First-principles data

SevenNet-l3i5 (machine-learned potential) predicts that Tl2VCS (P-6m2) has a stiffness matrix element C44 of 21.50 GPa.

LDA gives B(C) (site 1 of 3) in C1 Ge1 Si2 (Cm, No. 8) (11.1% B) a mean density of states in a window of roughly ±0.4 eV centred on EF of 0.110 states/eV per atom.

r2SCAN+D4 gives a neutral Sb vacancy in BiSbTe3 (R3m) (35-atom cell) a calculated largest spacing between adjacent energy levels near the Fermi level of 0.520 eV and a calculated HOMO-LUMO gap of 0.000 eV.

r2SCAN gives S(As) in As1 In2 P1 (C222, No. 21) (under +1% of biaxial strain in the (110) plane ({100} on the underlying cubic axes), 1 in 8) (remark: doubtful: it includes the strain energy of another functional's geometry) a substitutional energy of -0.13 eV.